Computed values

CaHfO₃ in its perovskite form, (111) film at -2% biaxial strain, space group P21/c, pseudocubic axes a ≤ b ≤ c | PBEsol on r²SCAN+rVV10 geometries (remark: not checked against measurements) | mean Born effective charge of Ca along a 2.35 e | mean Born effective charge of Ca along b 2.45 e | mean Born effective charge of Ca along c 2.45 e | mean Born effective charge of Hf along a 5.56 e | mean Born effective charge of Hf along b 5.63 e | mean Born effective charge of Hf along c 5.63 e
perovskite SrZrO3 with 6 Ca for Sr in 8 formula units, one quasi-random cell, stress-free, space group P21/m, pseudocubic axes a ≤ b ≤ c | PBEsol on r²SCAN+rVV10 geometries (remark: not checked against measurements) | mean Born effective charge of Ca along a 2.37 e | mean Born effective charge of Ca along b 2.39 e | mean Born effective charge of Ca along c 2.53 e | mean Born effective charge of Sr along a 2.38 e | mean Born effective charge of Sr along b 2.63 e | mean Born effective charge of Sr along c 2.34 e
RP-phase Ca₄Ti₃O₁₀, stress-free, space group P21/c, the ideal Ruddlesden-Popper cell's axes a ≤ b | PBEsol on r²SCAN+rVV10 geometries (remark: not checked against measurements; the Ruddlesden-Popper cell can't hold tilts that may lower it) | mean Born effective charge of Ca along a 2.39 e | mean Born effective charge of Ca along b 2.39 e | mean Born effective charge of Ca along c 2.59 e | mean Born effective charge of Ti along a 6.82 e | mean Born effective charge of Ti along b 6.82 e | mean Born effective charge of Ti along c 6.09 e
perovskite CaTiO3 with 2 Ta for Ti and 1 Ca vacancy in 8 formula units, lowest arrangement found, stress-free, space group P1, pseudocubic axes a ≤ b ≤ c | PBEsol on r²SCAN+rVV10 geometries (remark: not checked against measurements) | mean Born effective charge of Ca along a 2.42 e | mean Born effective charge of Ca along b 2.42 e | mean Born effective charge of Ca along c 2.48 e | mean Born effective charge of Ta along a 7.60 e | mean Born effective charge of Ta along b 7.64 e | mean Born effective charge of Ta along c 7.81 e
Ruddlesden-Popper Ca3Hf2O7, (001) film at +2% biaxial strain, space group Cmc21, the ideal Ruddlesden-Popper cell's axes a ≤ b | PBEsol on r²SCAN+rVV10 geometries (remark: not checked against measurements) | mean Born effective charge of Ca along a 2.37 e | mean Born effective charge of Ca along b 2.37 e | mean Born effective charge of Ca along c 2.47 e | mean Born effective charge of Hf along a 5.52 e | mean Born effective charge of Hf along b 5.52 e | mean Born effective charge of Hf along c 5.11 e
perovskite CaTiO3, stress-free, space group Pnma, pseudocubic axes a ≤ b ≤ c | PBEsol on r²SCAN+rVV10 geometries (remark: not checked against measurements) | mean Born effective charge of Ca along a 2.41 e | mean Born effective charge of Ca along b 2.45 e | mean Born effective charge of Ca along c 2.45 e | mean Born effective charge of Ti along a 7.02 e | mean Born effective charge of Ti along b 6.99 e | mean Born effective charge of Ti along c 6.99 e
perovskite CaTiO3 with 1 Al for Ti and 1 Nb for Ti in 8 formula units, lowest arrangement found, stress-free, space group P-1, pseudocubic axes a ≤ b ≤ c | PBEsol on r²SCAN+rVV10 geometries (remark: not checked against measurements) | mean Born effective charge of Ca along a 2.46 e | mean Born effective charge of Ca along b 2.48 e | mean Born effective charge of Ca along c 2.48 e | mean Born effective charge of Ti along a 6.72 e | mean Born effective charge of Ti along b 6.73 e | mean Born effective charge of Ti along c 6.67 e